Formula	Symmetry	System	Method	Remark	Result	measured
CuPdO<sub>2</sub>	No. 98	temperature: 300	r2SCAN+U	without scattering by spins	lattice thermal conductivity in its best direction at 300 K by the Boltzmann equation in r2SCAN+U 62.71 W/(m K); mean lattice thermal conductivity with one isotope of each element at 300 K by the Boltzmann equation in r2SCAN+U 65.57 W/(m K); lattice thermal conductivity along a at 300 K by the Boltzmann equation in r2SCAN+U 62.71 W/(m K); lattice thermal conductivity along b at 300 K by the Boltzmann equation in r2SCAN+U 62.71 W/(m K); lattice thermal conductivity along c at 300 K by the Boltzmann equation in r2SCAN+U 59.44 W/(m K)	-
Ca3ZrTi2Si3O15	C2/c	(100) surface	r²SCAN	-	ionization energy 6.7 eV	-
Be<sub>2</sub>Si<sub>5</sub>N<sub>8</sub> (113)	No. 111	-	r²SCAN	may be polar	surface energy 3.2 J/m2	-
BeNiO<sub>3</sub>	No. 194	-	r2SCAN+U	-	volume 9 Å³/atom	-
CsZnGaTe<sub>3</sub>	No. 15	-	r²SCAN	-	theoretical band gap 1.7 eV	-
CuGaSi<sub>2</sub>As<sub>4</sub>	No. 121	temperature: 600, bands: hse06, carriers: holes, doping: 19	phonons at Γ and the response to a field (r2SCAN)	-	static permittivity, as AMSET was given it 15.9; polar phonon's effective energy 37 meV	-
Co<sub>7</sub>Ni<sub>8</sub>Ga	No. 123	-	r²SCAN	-	formation energy 0.0 eV/atom	-
Pd3Zn2	Cmmm	spin-orbit: if heavy	phonons alone in r2SCAN, at 300 K	-	phonon-limited resistivity at 300 K in r2SCAN, with any correction for spin-orbit coupling 9.38 μΩ cm; mean free path of electrons at 300 K in r2SCAN, with any correction for spin-orbit coupling 18.0 nm	-
Ca<sub>2</sub>PdV<sub>2</sub>O<sub>8</sub>	No. 2	-	r2SCAN+rVV10	-	volume 13 Å³/atom	-
aluminum oxide	No. 8	-	r²SCAN	-	bulk modulus 147 GPa	Al2O3 (corundum, R-3c): bulk modulus = 253 GPa (adiabatic)
Si5As6H2	I-43m	-	r²SCAN	-	electronic permittivity 8.07; lowest optical vibration at Γ 59 cm⁻¹; highest vibration at Γ, with the longitudinal shift 2181 cm⁻¹; polar coupling factor 1/ε∞ − 1/ε0 0.0182	-
MgIn<sub>2</sub>SiP<sub>4</sub>	No. 121	carriers: electrons	PBEsol, with the gap widened to HSE06's	-	electronic permittivity with the gap widened to HSE06's 8.4; static permittivity with the gap widened to HSE06's 11.3	-